Calculated properties

The reaction [C4H9O3P]H* + Hf(NMe2)4 → [C4H9O3P]Hf(NMe2)3* + HNMe2 (Hf(NMe2)4 = tetrakis(dimethylamido)hafnium) at a full inhibitor layer of butylphosphonic acid (bound by BuPO3H2 → PC4H10O3* + ½ H2; 4.8 per nm²), less one molecule per cell, on clean (111) surface of platinum (1.67 nm² surface unit cell, gas-phase pressure of 10 Pa) was studied in transition-state theory on optB88-vdW//r2SCAN+rVV10 (remark: not checked against measurements; an upper limit; the reference layer relaxed to a lower form; with estimated vibrations), where its Arrhenius activation energy for desorption of the gaseous product at 250 °C equals 1.24 eV, its 250 °C desorption rate constant of the gaseous product, as log10(k/s⁻¹) equals 5.6 and its log10 of the reactive uptake coefficient at 250 °C equals 0.0.
The reaction C4H10N* + H2 → BuNH2 + H* at a full inhibitor layer of butylamine (bound by BuNH2 → C4H10N* + ½ H2; 2.5 per nm²) on clean (0001) surface of ruthenium (1.57 nm² surface unit cell, gas-phase pressure of 10 Pa) was studied in transition-state theory on r2SCAN+rVV10 (remark: this method missed its lab check on layers' densities and losses), where its Arrhenius activation energy for desorption of the gaseous product at 250 °C equals 1.41 eV, its lg(A/s⁻¹), desorption of the gaseous product, T = 250 °C equals 18.2 and its 250 °C desorption rate constant of the gaseous product, as log10(k/s⁻¹) equals 4.6.
The reaction O-H* + Mn(iPr-amd)2 → O-Mn(iPr-amd)* + HiPr-amd (Mn(iPr-amd)2 = bis(N,N'-diisopropylacetamidinato)manganese) on methylated amorphous SiO2 (a model of SiOCH), with 2.8 Si-CH3 and 1.4 OH per nm² (1.45 nm² cell, gas at 10 Pa) was studied in transition-state theory on r2SCAN+rVV10 (remark: not checked against measurements; an upper limit; one patch of a glass that a learned potential made; the slab may have a lower form), where its Arrhenius activation energy for desorption of the gaseous product at 250 °C equals 1.53 eV, its lg(A/s⁻¹), desorption of the gaseous product, T = 250 °C equals 19.8 and its 250 °C desorption rate constant of the gaseous product, as log10(k/s⁻¹) equals 5.1.
The reaction [C4H9O3P]H* + Ru(EtCp)2 → [C4H9O3P]Ru(EtCp)* + EtCpH (Ru(EtCp)2 = bis(ethylcyclopentadienyl)ruthenium) at a full inhibitor layer of butylphosphonic acid (bound by BuPO3H2 + OH* → PC4H10O3* + H2O; 3.4 per nm²), less one molecule per cell, on amorphous MoO3 with 4.1 OH/nm² (model of the native oxide on Mo) (1.46 nm² surface unit cell, gas-phase pressure of 10 Pa) was studied in transition-state theory on rev-vdW-DF2//r2SCAN+rVV10 (remark: not checked against measurements; may be too low, as electrons probably enter the slab's coarsely sampled conduction band; one patch of a glass that a learned potential made; the reference layer relaxed to a lower form; with estimated vibrations), where its Arrhenius activation energy for desorption of the gaseous product at 250 °C equals 1.54 eV and its 250 °C desorption rate constant of the gaseous product, as log10(k/s⁻¹) equals 3.8.
Within transition-state theory on HSE06-D3(BJ)//r2SCAN+rVV10, the reaction MoH(MeCp)(CO)(NO)* + H2 → MoH2(CO)(NO)* + MeCpH on Si(100)-(2×1), with one H on each dimer atom, carrying the product of Mo(MeCp)(CO)2(NO) → Mo(MeCp)(CO)(NO)* + CO (1.18 nm² surface unit cell, gas-phase pressure of 10 Pa) (remark: not checked against measurements; other bonds change too) is found to have an Arrhenius activation energy for desorption of the gaseous product at 250 °C of 1.51 eV and a 250 °C desorption rate constant of the gaseous product, as log10(k/s⁻¹) of 3.5.
The reaction C8H11O3Si* + H* → C8H12O3Si at a full inhibitor layer of trimethoxy(phenyl)silane (bound by SiPh(OMe)3 + H* → SiC8H11O2* + CH4O; 2.5 per nm²) on a-HfO2 slab with 6.7 surface OH per nm² (simulation cell cross-section 1.19 nm²) was studied in transition-state theory on optB88-vdW//r2SCAN+rVV10 (remark: r2SCAN+rVV10 missed its lab check on layers' densities and losses; one patch of a glass that a learned potential made; with estimated vibrations), where its Arrhenius activation energy for desorption of the gaseous product at 250 °C equals 1.49 eV and its 250 °C desorption rate constant of the gaseous product, as log10(k/s⁻¹) equals 5.9.
Within transition-state theory on rev-vdW-DF2//r2SCAN+rVV10, the reaction Mo(NtBu)2(NMe2)* + H2 → MoH(NtBu)2* + HNMe2 on Cu2O(100) with 5.6 bridging OH per nm² (a model of copper's native oxide), carrying the product of O-H* + Mo(NtBu)2(NMe2)2 → O-Mo(NtBu)2(NMe2)* + HNMe2 (1.43 nm² surface unit cell, gas-phase pressure of 10 Pa) (remark: not checked against measurements) is found to have an Arrhenius activation energy for desorption of the gaseous product at 250 °C of 0.68 eV and a 250 °C desorption rate constant of the gaseous product, as log10(k/s⁻¹) of 11.0.
Within transition-state theory on r2SCAN+rVV10, the reaction Mo(CO)2(NO)* + H2 → Mo(CO)(NO)(H2)* + CO on TiN(111), with a full layer of O in the places of the next N, and H on one O in three, carrying the product of O-H* + Mo(MeCp)(CO)2(NO) → O-Mo(CO)2(NO)* + MeCpH (0.93 nm² surface unit cell, gas-phase pressure of 10 Pa) (remark: not checked against measurements) is found to have an Arrhenius activation energy for desorption of the gaseous product at 250 °C of 0.14 eV, a lg(A/s⁻¹), desorption of the gaseous product, T = 250 °C of 13.8 and a 250 °C desorption rate constant of the gaseous product, as log10(k/s⁻¹) of 12.5.